First-principles data

Compound & System & Theory & Remark & Average a-axis polar displacement of titanium atoms [Å] & Mean Ti polar displacement along the b axis [Å] & Average Ti polar off-centering along c [Å] \\
\hline
Hf-doped rutile TiO$_2$ (1 Hf replacing Ti in 8 formula units) & monoclinic Cm structure, (110) film constrained to the SnO$_2$ lattice, directions refer to the ideal rutile cell, taking a ≤ b & r2SCAN+rVV10 & not checked against measurements; functionals give different space groups; for one orientation of the dopants; undoped rutile TiO2 comes out much too soft; includes local shifts around the defects & 0.022 & 0.022 & 0.128 \\